Computed values

* iPrCpH adsorbed on α-cristobalite SiO2(101) with 4.9 single silanols per nm², molecular adsorption, coverage 0.61 nm⁻²: ωB97M-V//r2SCAN+rVV10 (remark: the same calculation in r2SCAN+rVV10 missed its lab check) adsorption energy (negative if bound) -0.78 eV
* cyclo[CH2CH2CH2CH2CHCH] surface species on ruthenium (10-15): RPBE//rev-vdW-DF2 (remark: the same calculation in rev-vdW-DF2 missed its lab check) adsorption energy (negative if bound) -0.61 eV, formation energy (against CH4(g) and H2(g)) 5.41 eV
* surface-bound SiF2I2 on silicon-terminated CoSi2(111): RPBE//rev-vdW-DF2 (remark: the same calculation in rev-vdW-DF2 missed its lab check) adsorption energy (negative if bound) 0.23 eV, formation energy (against HF(g), SiH4(g), HI(g) and H2(g)) -3.13 eV
* CF adsorbed on hydroxylated monoclinic ZrO2(-111), with 4.5 bridging OH per nm², coverage 0.75 per nm², intact: RPBE-D3//r2SCAN+rVV10 (remark: not checked against measurements; at best metastable, as a reacted form is lower in r2SCAN+rVV10; a bond of the surface opens) adsorption energy (negative if bound) -1.73 eV